| Compound | Space group | Theory | Real dielectric function ε_1(633 nm) | Imaginary dielectric function ε_2(633 nm) |
|---|---|---|---|---|
| orthorhombic VRu3Si | No. 63 | r²SCAN | 13 | 38 |